DFT results

Task: estimate the PBEsol (partly with r2SCAN force constants) + T-matrix and Boltzmann transport result for Ge_Al in cubic AlSb (charge state -1, off-site Ge (interstitial–vacancy-like), free-carrier scattering neglected, defect concentration 1×10²⁰ cm⁻³) (remark: the same calculation in r2SCAN missed its lab check on dopants that give free carriers; the defect's scattering is probably a little low; from a small supercell, whose images affect the defect strongly).
Answer: lattice thermal conductivity κL at 300 K for a boundary mean free path of 20 nm 3.17 W/m-K, lattice thermal conductivity κL at 300 K for a boundary mean free path of 100 nm 5.38 W/m-K and lattice thermal conductivity κL at 300 K for a boundary mean free path of 1000 nm 8.97 W/m-K

Task: estimate the r2SCAN result for Al_Ge-S_Ge in diamond-cubic Ge (total magnetization (μB): 1 for q = 0, 0 for q = -1) (remark: it has rearranged away from the named sites; one charge would lose its carrier to a band; depends on the cell's size; this method missed its lab check).
Answer: (0/-1) defect level above the top of the valence band 0.49 eV and (0/-1) defect level below the bottom of the conduction band -0.05 eV